Simulation summary

r²SCAN+rVV10 predicts that Y2Cu2Zn in Immm has a cell volume per atom of 19.3 Å3/atom. hybrid DFT (HSE06) gives Ag3CuTa12O32 in P2 (spin-restricted) a cell volume per atom of 11.1 Å3/atom. DFT (r2SCAN) predicts that the (0001) surface of Nb3VSe6 in P6322 has a r2SCAN E_ads(NH3, molecular) of -1.47 eV. DFT (r2SCAN) gives Rh6AgIn5 in Cmmm a formation energy from the elements of -0.44 eV atom⁻¹. DFT (r2SCAN) predicts that Er2Rh2Th2HfO12 in C2/m (remark: 4f levels left out) has a calculated E_gap of 1.84 eV. B3LYP gives rock-salt MgSe in Fm-3m a calculated smallest valence-to-conduction band separation at the same k-point of 3.77 eV, a density of 4.07 g/cm3 and an E_hull (compound itself excluded from the hull) of 126 meV atom⁻¹. Experimentally, it has a density of 4.2 g/cm³ (rock salt). Experimentally, MgSe (zinc blende, F-43m) has a band gap of 4.05 eV (300 K). RPBE predicts that the (110) surface of Fe3PdSb8 in P2/m has a DFT (RPBE) adsorption energy for H* of 0.04 eV, a ΔE_OH* (RPBE) of 0.31 eV and an energy of adsorption of H minus that of OH using the Hammer–Hansen–Nørskov revised PBE (RPBE) functional of -0.27 eV. DFT (r2SCAN) predicts that UPd2Si2 in I4/mmm has a site magnetic moment (max.) of 2.38 μ_B, a volume magnetization μ_0M of 0.00 T, a magnitude of the spin polarisation of the Fermi-level density of states of 0.00 % and a lowest energy among non-FM spin configurations, referenced to FM of -69 meV per magnetic atom. Experiment gives it an ordered moment of 1.9 μB (ThCr2Si2 type, for U, 8 K, elastic neutron scattering).